First-principles data

Crystal; Case; Method; Remark; Standard Gibbs free energy change at 25 °C [kJ/mol]
aqueous conversion of [NiF(OH)(H2O)4] (octahedral, triplet) to [NiF(OH)(H2O)3] (square pyramidal, triplet); reaction balanced with liquid water; PBE0-D3(BJ)/SMD//B3LYP-D4 with no outer waters; not checked against measurements; 6.4
aqueous conversion of [Ce(C2H4NO2)(OH)(H2O)5]⁺ (distorted dodecahedral, doublet, ligand bound by 1 amine N and 1 carboxyl O) to [Ce(C2H4NO2)(OH)(H2O)3]⁺ (octahedral, doublet, ligand bound by 1 amine N and 1 carboxyl O); "balanced by liquid water; ligand, in any protonation state: glycinate"; PBE0-D3(BJ)/SMD//B3LYP-D4 with no outer waters; not checked against measurements; -3.8
aqueous conversion of [MgCl(OH)(H2O)4] (octahedral, singlet) to [MgCl(OH)(H2O)2] (tetrahedral, singlet); reaction balanced with liquid water; PBE0-D3(BJ)/SMD//B3LYP-D4 with no outer waters; not checked against measurements; -1.1
aqueous conversion of [VO(O2)(OH)(H2O)3] (distorted pentagonal bipyramidal, singlet, ligand bound by 2 O) to [VO(HO2)(OH)2] (tetrahedral, singlet, ligand bound by 1 O, protonated at O); "balanced by liquid water; ligand, in any protonation state: peroxide"; r2SCAN-D4/SMD//B3LYP-D4 with no outer waters; not checked against measurements; -19.5
aqueous conversion of [Cu(C5H7NO4)(H2O)]⁻ (distorted T-shaped, singlet, ligand bound by 1 amine N and 1 carboxyl O) to [Cu(C5H7NO4)(H2O)2]⁻ (T-shaped, singlet, ligand bound by 1 amine N); "balanced by liquid water; ligand, in any protonation state: L-glutamate"; PBE0-D3(BJ)/SMD//B3LYP-D4 with no outer waters; not checked against measurements; 7.3
aqueous conversion of [Ti(HCO3)(OH)3(H2O)2] (distorted octahedral, singlet, ligand bound by 1 O, protonated at O) to [Ti(CO3)(OH)2(H2O)2] (octahedral, singlet, ligand bound by 2 O); "balanced by liquid water; ligand, in any protonation state: carbonate"; r2SCAN-D4/SMD//B3LYP-D4 with no outer waters; not checked against measurements; -3.3
aqueous conversion of [Cd(HPO4)(H2O)5] (distorted octahedral, singlet, ligand bound by 1 phosphoryl O, protonated at phosphoryl O) to [Cd(HPO4)(H2O)4] (trigonal bipyramidal, singlet, ligand bound by 1 phosphoryl O, protonated at phosphoryl O); "balanced by liquid water; ligand, in any protonation state: phosphate"; LC-ωPBE-D3(BJ)/SMD//B3LYP-D4 with no outer waters; not checked against measurements; -10.1
aqueous conversion of [WO(OH)2(H2O)3]⁺ (distorted octahedral, doublet) to [WO(OH)2(H2O)2]⁺ (square pyramidal, doublet); reaction balanced with liquid water; PBE0-D3(BJ)/SMD//B3LYP-D4 with no outer waters; not checked against measurements; 6.1
aqueous conversion of [TiF(OH)4]⁻ (trigonal bipyramidal, singlet) to [TiOF(OH)2(H2O)]⁻ (trigonal bipyramidal, singlet); reaction balanced with liquid water; PBE0-D3(BJ)/SMD//B3LYP-D4 with no outer waters; not checked against measurements; 10.9
the aqueous conversion of [Co(OH)2(H2O)4] (octahedral, quartet) to [Co(OH)2(H2O)3] (trigonal bipyramidal, quartet); balanced by liquid water; ωB97M-V/SMD//B3LYP-D4 with no outer waters; not checked against measurements; -10.5
reaction [MgCl(H₂O)₅]⁺ (octahedral, singlet) → [MgCl(H₂O)₄]⁺ (trigonal bipyramidal, singlet) in water; reaction balanced with liquid water; r2SCAN-D4/SMD//B3LYP-D4 with no outer waters; not checked against measurements; 15.0
aqueous conversion of [Ti(C2H4NO2)(OH)3(H2O)] (octahedral, singlet, ligand bound by 1 O on N and 1 carbonyl O, protonated at amide N) to [Ti(C2H4NO2)(OH)3] (trigonal bipyramidal, singlet, ligand bound by 1 O on N and 1 carbonyl O, protonated at amide N); "balanced by liquid water; ligand, in any protonation state: acetohydroxamate"; ωB97M-V/SMD//B3LYP-D4 with 12 explicit outer waters and a learned potential's vibrations; "not checked against measurements; unsure by about 10 kJ/mol"; 28.0
aqueous conversion of [Ti(C7H5O2)(OH)3(H2O)2] (distorted octahedral, singlet, ligand bound by 1 carboxyl O) to [Ti(C7H5O2)(OH)3(H2O)] (octahedral, singlet, ligand bound by 2 carboxyl O); "balanced by liquid water; ligand, in any protonation state: benzoate"; LC-ωPBE-D3(BJ)/SMD//B3LYP-D4 with no outer waters; not checked against measurements; -8.4
aqueous conversion of [Cu(CN)(H2O)4]⁺ (square pyramidal, doublet, ligand bound by 1 C) to [Cu(CN)(H2O)5]⁺ (octahedral, doublet, ligand bound by 1 C); "balanced by liquid water; ligand, in any protonation state: cyanide"; PBE0-D3(BJ)/SMD//B3LYP-D4 with no outer waters; not checked against measurements; 4.7
aqueous conversion of [VO2(C2O4)(H2O)]⁻ (distorted trigonal bipyramidal, singlet, ligand bound by 2 carboxyl O) to [VO(C2O4)(OH)2(H2O)]⁻ (octahedral, singlet, ligand bound by 2 carboxyl O); "balanced by liquid water; ligand, in any protonation state: oxalate"; r2SCAN-D4/SMD//B3LYP-D4 with no outer waters; not checked against measurements; -0.7
aqueous conversion of [Mg(HO2)(OH)(H2O)4] (octahedral, singlet, ligand bound by 1 O, protonated at O) to [Mg(H2O2)(OH)2(H2O)2] (trigonal bipyramidal, singlet, ligand bound by 1 OH, protonated at O and coordinated O); "balanced by liquid water; ligand, in any protonation state: peroxide"; ωB97M-V/SMD//B3LYP-D4 with 12 explicit outer waters and a learned potential's vibrations; "not checked against measurements; unsure by about 10 kJ/mol"; 25.0